Computed values

At the CHGNet 0.3.0 (machine-learned potential) level, VW [#65] (-1.5% biaxial strain parallel to (001)) shows a volume of 14.8 Å³ per atom.